{"formula": "monoclinic CSi2", "sg": "Cm, no. 8", "xc": "RPBE", "density of states N(E) averaged over approximately E_F ± 0.4 eV [states/eV per atom]": 0.233}
{"formula": "trigonal carborundum (SiC)", "sg": "P3m1, no. 156", "xc": "GFN1-xTB (tight binding)", "density of states N(E) averaged over approximately E_F ± 0.4 eV [states/eV per atom]": 0.150}
{"formula": "orthorhombic Co3PdSi8", "sg": "Cmmm, no. 65", "xc": "DFT (LDA)", "density of states N(E) averaged over approximately E_F ± 0.4 eV [states/eV per atom]": 0.268}
{"formula": "ZrTi3Si4", "sg": "Pm", "xc": "DFT-r2SCAN", "density of states N(E) averaged over approximately E_F ± 0.4 eV [states/eV per atom]": 0.363, "energy relative to the P21/m ordering [meV/atom]": -0.765}